Simulation summary

Formula & Symmetry & Functional & Heat of formation [eV/atom] \\
\hline
orthorhombic CuIn2Si2N5 & Pnma & r2SCAN & -0.57 \\
tetragonal Ba5LaRu2Nb8O30 & P4/m & r2SCAN & -2.92 \\
triclinic Ag2BiGeO5 & P-1 & r²SCAN+rVV10 & -1.02 \\
rhombohedral CuScO & R-3m & r2SCAN & -1.91 \\